Formula	Space group	Case	Method	Result
W₂C	P-31m	Sb hopping between interstitial positions	r2SCAN	Bader charge on Sb at the saddle point -0.11 e; local magnetic moment on Sb in the transition state 0 Bohr magnetons; relaxation volume at the saddle point 25.1 Å³; d_min(Sb-W) at the TS 2.49 Å; d_min(Sb-C) at the TS 2.58 Å
Pd₂Si	P-62m	interstitial Sb atom	r2SCAN	partial charge on antimony from Bader analysis 0.53 e; atomic magnetic moment of antimony 0 Bohr magnetons; relaxation volume ΔV_rel 26.1 Å³; d_min(Sb-Pd) 2.52 Å; d_min(Sb-Si) 2.96 Å